Calculations on Cd_Te in Be1 Cd1 Te2 (space group I-42d) (growth conditions giving the lowest defect formation energy) with r2SCAN+rVV10 with HSE06 band edges yield a formation energy with Fermi level at valence band top (charge -4) of 13.13 eV.